Simulation summary

| Compound | Symmetry | System | Method | Remark | Result |
|---|---|---|---|---|---|
| ScGeBiS$_4$ | - | 2D slab | PBEsol | - | conduction-band effective mass 0.35 m0 |
| PbCsI$_2$Br perovskite | P4/mmm | - | r2SCAN+D3(BJ) | - | calculated direct gap E$_g$,dir 1.625 eV |
| trigonal GaAl$_2$As$_3$ (gallium aluminum arsenide) | P3m1 | - | PBEsol | doubtful | average electronic part of the relative permittivity 10.82 |
| orthorhombic In$_2$GaP$_3$ (indium gallium phosphide) | Imm2 | under uniaxial strain of +0.75% in the [100] direction | GLLB-SC | - | hole effective mass m$_h$* harmonically averaged over directions 0.217 m0 |
| HgZnS2 | P3m1 | - | B3LYP | - | calculated direct gap E$_g$,dir 1.679 eV |
| IrCoNiAl3 | P3m1 | - | PBEsol | - | calculated band gap 0.00 eV |
| tetragonal Nb$_3$TiCN$_3$ | P4/mmm | biaxial ε$_∥$ = +1%, (001) plane | PBEsol | doubtful | E$_{strained}$ − E$_{unstrained}$ 3.767 meV per atom |
| rhombohedral HfGe$_4$SiN$_8$ | R3m | - | PBEsol | - | bulk modulus B$_0$ 234 GPa |